Computed values

| Formula | Case | Method | Remark | Result |
|---|---|---|---|---|
| amorphous In-Zn mixed oxide with a molar In-to-Zn ratio of 1:5 | O atom (bonded to 1 In and 3 Zn; 3.15 Å from the defect) at interstitial H (charge -1; as a hydroxyl; nearest metals Zn at 2.4 Å, Zn at 2.5 Å, Zn at 2.5 Å, Zn at 2.5 Å and Zn at 2.6 Å) | r2SCAN | not checked against measurements; a learned potential made the glass; it may ionize in a larger cell; metals trap two of the electrons, and in HSE06 such forms are almost never as stable as charge +1; without the cell's charged background, about 0.2 eV higher per unit of positive charge; with the core hole its sign may differ | initial-state chemical shift of the O 1s binding energy from its mean in the defect-free film -0.08 eV; initial-state ΔBE(O 1s) vs. the same atom without the defect 0.20 eV |
| gaseous IrH2(Me-amd)(CO)2 | Me-amd: N,N'-dimethylacetamidinate | ωB97X-D3(BJ) | - | molecular dipole moment 3.62 D |
| ion-pair production in the gas phase (e + SnF2Br → SnF2⁺ + Br⁻ + e) | - | CCSD(T)//ωB97X-D3(BJ) | not checked against measurements | 0 K thermochemical limit for the reaction 8.89 eV |
| nitrogen substituting for oxygen in amorphous indium gallium zinc oxide (In:Ga:Zn = 2:1:1) | O site, first shell in the undefected cell: 2 Zn at 1.99, 2.02 Å + 2 In at 2.15, 2.17 Å | DD-PBE0 | a learned potential made the glass; not checked against measurements, and a related check on crystals missed; one site in one model | O vacancy filling energy relative to ½N2 (q = 0 empty, q = -1 filled, EF at the CBM, negative if exothermic) -0.33 eV; O vacancy filling energy relative to ½N2 (q = +2 empty, q = -1 filled, EF at the CBM, negative if exothermic) -1.66 eV |